First-principles data

- Mn substituting for Mo at the coincidence interface of tetragonal MoSi2(110) with β-Si3N4(0001), 1 solute per 0.53 nm², 3:1 surface unit cell match, twist angle 29.9°, Si3N4 strain 3.1% and 2.8%: DFT-r2SCAN (remark: not checked against measurements; an idealized interface, with no sites tried inside the Si3N4) minimum segregation energy over all sites, relative to a substitutional site in bulk MoSi2 (negative if bound) -1.84 eV
- MoSi2 (C11b), (114)[1-10] symmetric tilt GB, Ti on Mo site, one impurity atom per 0.81 nm²: RPBE (remark: not checked against measurements) minimum segregation energy over all sites, relative to a substitutional site in bulk MoSi2 (negative if bound) -0.63 eV